Computed values

CaIrGa intermetallic (space group Pnma) by r2SCAN → absorption of a small sphere in water (400 to 700 nm) 18 μm²/μm³, absorption of a small sphere in water (700 to 1350 nm) 5.4 μm²/μm³
Zr3Cu intermetallic (space group P4/mmm) by r2SCAN → absorption of a small sphere in water (400 to 700 nm) 16 μm²/μm³, absorption of a small sphere in water (700 to 1350 nm) 3.8 μm²/μm³